First-principles data

crystal; space group; system; experiment; method; remark; result
In2Te5(I); Cc; -; -; BEEF-vdW; -; theoretical E_gap 0.92 eV
sodium cadmium phosphide NaCdP; F-43m; -; -; SOGGA; -; frequency of the lowest Γ-point optical mode (negative values denote imaginary frequencies) 165.0 cm⁻¹
GaHSSi2; P3m1; -; -; rev-vdW-DF2; doubtful; hole effective mass mh* harmonically averaged over directions 0.299 m₀
copper mercury aluminum selenide CuHg2AlSe4; I-42m; -; -; DFT-PBEsol; -; volume per atom 24.8 Å³/atom
intermetallic BaMgAu2; R-3m; -; -; DFT (LDA); -; heat of formation -0.68 eV per atom
AuAs; P4/nmm; on the lattice of InAs; -; r²SCAN+rVV10; -; "D(E) averaged from about 0.2 eV below to about 0.2 eV above EF 0.665 states/eV per atom; ⟨vF⟩ 5.229 10⁵ m/s"
Ca4Sn6AlZn; P1; -; -; DFT-r2SCAN; -; "D(E) averaged from about 0.4 eV below to about 0.4 eV above EF 0.435 states/eV per atom; Hill-averaged shear modulus GH 16.20 GPa; Young's modulus (Voigt–Reuss–Hill average) 43.45 GPa; maximum zone-centre vibrational frequency of the computational cell 249.0 cm⁻¹; E_mix (ref. Ca2Sn3Al and Ca2Sn3Zn, both Cm) 0.138 meV per atom; Poisson's ratio (Voigt–Reuss–Hill average) 0.341"
intermetallic Mg2AuIn; Cmmm; -; -; r²SCAN+rVV10; -; "D(E) averaged from about 0.2 eV below to about 0.2 eV above EF 0.266 states/eV per atom; ⟨vF⟩ 11.19 10⁵ m/s"
scandium iron oxide Sc3FeO; Pm-3m; -; -; LDA+U+SOC; -; net spin moment 0.38 Bohr magnetons per atom
Ag2SSeSnTe; Cc; -; -; SevenNet-0+D3(BJ) (machine-learned potential); -; heat of formation -0.17 eV per atom
orthorhombic N2SiZn; Pna2_1; under +5.4% shear between [001] and [100]; -; DFT-PBEsol; without LO-TO splitting; highest optical phonon frequency at Γ 924 cm⁻¹
lithium tantalum oxide Li3TaO4; C2/m; (001) in-plane biaxial strain of -1%; -; DFT-PBEsol; -; "strain energy Es 1.320 meV per atom; mean biaxial stress (tension positive) -2.324 GPa"
Al3As2CuSe2; P-4m2; -; -; DFT-r2SCAN; doubtful; average electron effective mass 0.44 m₀
PbO2; Pnnm; -; PbO2 (tetragonal, P42/mnm): formation enthalpy -277 kJ/mol; SevenNet-l3i5 (machine-learned potential); -; heat of formation -0.83 eV per atom
SiGeS4; I41/a; -; -; r²SCAN+D3(BJ); -; heat of formation -0.62 eV per atom
ordered Al0.5Ga0.5Pd; Cmcm; -; -; SG4; -; D(E) averaged from about 0.2 eV below to about 0.2 eV above EF 0.338 states/eV per atom
LiAg3O2; Pn-3m; -; -; MACE-MPA-0 (machine-learned potential); -; heat of formation -0.34 eV per atom
sodium silver antimonide Na3Ag3Sb2; R-3m; -; -; rev-vdW-DF2; doubtful: the gap is so narrow that the bands may be inverted; hole effective mass mh* harmonically averaged over directions 0.240 m₀
SrLaZn3In; P3m1; -; -; DFT-HSE06; -; "elastic stiffness constant C33 53.44 GPa; elastic stiffness constant C44 18.96 GPa; Poisson's ratio (Voigt–Reuss–Hill average) 0.247; polycrystalline longitudinal sound velocity 3.634 km/s; polycrystalline transverse sound velocity 2.105 km/s; Debye temperature from elastic wave velocities 234.0 K"
Hf2Pt2TlSb; I-42d; on the lattice of Hf2Pt2AlSb; -; DFT (LDA); -; theoretical lowest direct band-gap energy E_dir 0.809 eV
yttrium titanium sulfide YTiS; P4/nmm; -; -; DFT-PBEsol; -; bulk modulus B 98 GPa
As3BGa2; I-4m2; (001) in-plane biaxial strain of +3%; -; DFT-PBEsol; -; "strain energy Es 14.72 meV per atom; mean biaxial stress (tension positive) 4.050 GPa"
calcium tin telluride Ca2SnTe3; P-3m1; -; -; PET-OMat-S (machine-learned potential); -; volume per atom 33.1 Å³/atom
lithium oxide Li2O; P4_2/mnm; ε_biax = -3.6% in the (110) plane, all other strains zero; -; DFT-PBEsol; -; "strain energy Es 18.94 meV per atom; mean biaxial stress (tension positive) -8.907 GPa"